Calculations on a Ba<sub>4</sub>Sn<sub>3</sub>O<sub>10</sub>(001) slab in I4/mmm (top layer O, then Ba, from the bulk band edges) with HSE06 yield an electron affinity of 1.7 eV.